Computed values

According to PBEsol ΔSCF on r²SCAN+rVV10 geometries, a C atom (in C6H17N2OZr; bonded to 2 H, N and C; one of 2 alike) of the adsorbed product of the step O-Zr(NEtMe)3* + H2O → O-Zr(NEtMe)2(OH)* + HNEtMe (earlier: Zr(NEtMe)4 binds at O-H and loses NEtMe as HNEtMe) on hydroxylated monoclinic ZrO$_{2}$($\bar{1}$11) surface (4.5 bridging OH/nm²) (coverage = 0.75/nm2) (remark: not checked against measurements; the product may have lower forms) has a core-level C 1s binding-energy shift (relative to C bonded to 2 H, N and C in gaseous Zr(NEtMe)4) of -0.29 eV.
According to B3LYP-D4/C-PCM, the first transition state in the aqueous cleavage of the Si-O bond of Si(OSiH3)(OH)2-OSiH3 (a cluster model of SiO2) by water (helped by HF) (3 further explicit waters, etchant at 1 mol/L, associative path; at this point: Si-O forms) has a Si-O distance (bond to the leaving group) of 1.637 Å, a magnitude of the imaginary frequency of 123 cm-1, a Si-O distance (forming bond) of 2.289 Å and an angle between the forming bond and the bond to the leaving group of 80 degrees.